According to r2SCAN meta-GGA, Ca₂AgIn (space group P4/mmm, No. 123) has a plasma frequency of 5.56 eV, a root-mean-square Fermi velocity of 7.29 ×10⁵ m/s, a figure of merit ρ0λ of 12.3 ×10⁻¹⁶ Ω m², a minimum unscreened plasma frequency of 5.40 eV, an ωp,max of 5.64 eV and a ρλ product along the best axis of 12.1 ×10⁻¹⁶ Ω m².
According to r2SCAN meta-GGA, Hf₂AsN (space group R3m, No. 160) has a Hf-5d N(EF) per eV per Hf atom of 0.11, an As-4s N(EF) per eV per As atom of 0.002, an As-4p N(EF) per eV per As atom of 0.015 and a N-2p N(EF) per eV per N atom of 0.023.
At the r2SCAN+rVV10 level, CdPdBr₅ (space group C2/c, No. 15) shows an unscreened Drude plasma energy of 2.22 eV, a smallest principal Drude plasma energy ħω_p of 0.21 eV, a lowest plasmon energy of 2.50 eV, a width of the transparency window above the plasmon of 1.21 eV, a total solar absorptance of an opaque surface of 66 % and a daylight transmittance of a 10 nm film of 63 %.
According to r2SCAN+rVV10, Rb₆Au₂OCl₂ (space group C2/m, No. 12) has an atomic volume of 37.5 Å³/atom.
At the r2SCAN meta-GGA level, Y3Mg3ZnAl2 (space group P-62m) shows a n(Y 4d) per atom summed over filled states of 2.3, a DOS-weighted average of E − EF over occupied Y 4d states of -1.42 eV, a n(Zn 3d) per atom summed over filled states of 10, a DOS-weighted average of E − EF over occupied Zn 3d states of -7.26 eV, a n(Al 3p) per atom summed over filled states of 2.9 and a DOS-weighted average of E − EF over occupied Al 3p states of -1.53 eV.
At the r2SCAN+rVV10 level, CaZrBi₂ (space group R3̄m, No. 166) shows an average interband dielectric loss factor ε″ over the 800–2500 nm band of 20.
According to r2SCAN shifted to the HSE06 gap, Tb₂OSeF₂ (space group P6₃/m, No. 176) has an index of refraction at 589 nm for light polarized perpendicular to the c-axis of 2.15 and a RI at 589 nm (along c) of 2.27.
According to r2SCAN meta-GGA, Zr4PdAu (space group Cmmm) has an average Bader volume of Zr of 18.0 Å3, an average Bader volume of Pd of 23.1 Å3 and an average Bader volume of Au of 25.5 Å3.
According to r2SCAN+U, CoMnPa2O8 (space group I-4) has an ab-plane hole mass of 2.1 m_0 and a mh* along c of 2.6 m_0.
At the r2SCAN meta-GGA level, Y₄Mg₃Ni (space group P4/mmm, No. 123) shows a 11 component of the elastic stiffness tensor in Voigt notation of 82.7 GPa, a 12 component of the elastic stiffness tensor in Voigt notation of 32.7 GPa, a 13 component of the elastic stiffness tensor in Voigt notation of 42.9 GPa, a 33 component of the elastic stiffness tensor in Voigt notation of 52.0 GPa, a 44 component of the elastic stiffness tensor in Voigt notation of 30.8 GPa and a 66 component of the elastic stiffness tensor in Voigt notation of 32.0 GPa.
According to r2SCAN+rVV10, C₃₈H₂₂Br₂N₂O₆Zn (space group P1̄, No. 2) has an energy separation ΔE to the next valence band of 0.08 eV.
At the r2SCAN meta-GGA level, Ti₅Sb₃ (space group Pnma, No. 62) shows a volume dependence of the magnetic moment, ∂ln m/∂ln V of 13.3 and an inverse volume compressibility of 92.6 GPa.
According to r2SCAN meta-GGA, LiBi₂PtO₆ (space group P2₁/c, No. 14) has a ⟨q_Bader⟩(Li) of 0.91 e, a ⟨q_Bader⟩(Bi) of 2.01 e, a ⟨q_Bader⟩(Pt) of 1.67 e and a ⟨q_Bader⟩(O) of -1.10 e.
At the r2SCAN meta-GGA level, BaIn₂Sn₂ (space group I4/mmm, No. 139) shows a plasma frequency of 5.70 eV, a root-mean-square Fermi velocity of 11.0 ×10⁵ m/s, a figure of merit ρ0λ of 18.0 ×10⁻¹⁶ Ω m², a minimum unscreened plasma frequency of 2.09 eV, an ωp,max of 6.82 eV and a ρλ product along the best axis of 12.9 ×10⁻¹⁶ Ω m².
According to r2SCAN meta-GGA, YZn₃Ga (space group I4mm, No. 107) has an interband ε2 at 3 eV of 14 and an interband ε2 at 5 eV of 8.3.
At the r2SCAN meta-GGA level, SrCa₂CdF₈ (space group Pmmm, No. 47) shows a ⟨q_Bader⟩(Sr) of 1.71 e, a ⟨q_Bader⟩(Ca) of 1.70 e, a ⟨q_Bader⟩(Cd) of 1.53 e and a ⟨q_Bader⟩(F) of -0.83 e.